Simulation summary

- 3R-CaGe2 in R-3m: r²SCAN atomic volume 23.9 Å^3/atom
- SnNiSr in C2/m, #12: r²SCAN atomic volume 25.1 Å^3/atom
- C3H10Mn2N2Se2 in Cmc21, #36: r2SCAN+rVV10 atomic volume 11.5 Å^3/atom
- K2CaCu6O18As4 in C2, #5: r²SCAN atomic volume 13.6 Å^3/atom